Simulation summary

crystal & symmetry & theory & result \\
\hline
Mg$_{4}$Ag$_{3}$Ga$_{4}$ & C2/m & r2SCAN & mean Bader basin volume (Mg) 6.7 Å³; mean Bader basin volume (Ag) 26.7 Å³; mean Bader basin volume (Ga) 23.1 Å³ \\
Ba$_{2}$EuI$_{6}$ & P$\bar{6}$2m & r2SCAN+rVV10 & mean Bader basin volume (Ba) 28.6 Å³; mean Bader basin volume (Eu) 22.1 Å³; mean Bader basin volume (I) 45.7 Å³ \\
FeAsP & Pmn2$_{1}$ & r2SCAN & mean Bader basin volume (Fe) 10.1 Å³; mean Bader basin volume (As) 16.2 Å³; mean Bader basin volume (P) 15.0 Å³ \\
NiPt$_{9}$Cu$_{2}$ & P4/mmm & r2SCAN & mean Bader basin volume (Ni) 9.8 Å³; mean Bader basin volume (Pt) 15.9 Å³; mean Bader basin volume (Cu) 9.9 Å³ \\
Ba$_{2}$ReO$_{5}$ & Pnma & r2SCAN & mean Bader basin volume (Ba) 22.7 Å³; mean Bader basin volume (Re) 9.4 Å³; mean Bader basin volume (O) 13.4 Å³ \\
Pt$_{2}$AuZn$_{7}$ & P3m1 & r2SCAN & mean Bader basin volume (Pt) 23.1 Å³; mean Bader basin volume (Au) 22.7 Å³; mean Bader basin volume (Zn) 13.4 Å³ \\
Ca$_{2}$Pd$_{5}$Zn$_{5}$ & Pmmm & r2SCAN & mean Bader basin volume (Ca) 13.9 Å³; mean Bader basin volume (Pd) 20.4 Å³; mean Bader basin volume (Zn) 15.7 Å³ \\
K$_{2}$InP$_{2}$S$_{7}$ & C2/m & r2SCAN+rVV10 & mean Bader basin volume (K) 21.9 Å³; mean Bader basin volume (In) 15.1 Å³; mean Bader basin volume (P) 10.6 Å³; mean Bader basin volume (S) 31.6 Å³ \\